We ran DFT-r2SCAN on Sc2Ta3Ir5 (P21/m) and found that its D_calc is 16.27 g/cc, its energy above the convex hull of competing phases is 19 meV atom⁻¹, its cohesive energy is 7.58 eV per atom and its DOS at the Fermi level is 0.43 per eV per atom.

When ordered Mg0.5Zn0.5Se(210) (Pna2_1) is calculated with DFT-r2SCAN, the surface energy is 0.43 J m-2.

When Ba2Mg3O5 (Immm) is calculated with DFT-r2SCAN, the total magnetic moment per atom is 0.00 μB per atom.

When the (210) surface of Tb2CdGe2 (P4/mbm) is calculated with DFT-r2SCAN, the surface energy is 1.19 J m-2.

When the (310) facet of Mn3GaN (manganese gallium nitride) (Pm-3m) is calculated with DFT-r2SCAN, the surface energy is 1.34 J m-2.

When AlGeMgN3 (R3m) is calculated with DFT-r2SCAN, the computed bandgap energy is 1.02 eV.

We ran r2SCAN+rVV10 on GeIr2O7 (P-42_1m) (remark: the magnetic order is undecided) and found that its largest atom-resolved magnetic moment is 0.12 μB, its spontaneous magnetization is 0.00 T, its abs((N_↑ − N_↓)/(N_↑ + N_↓)) at E_F is 16 % and its FM stabilisation energy against the most favourable competing order is 4 meV per magnetic atom.

When Ir4Mn9Pd7 (P4/m) is calculated with DFT-r2SCAN, the volume per atom is 14.3 Å³/atom.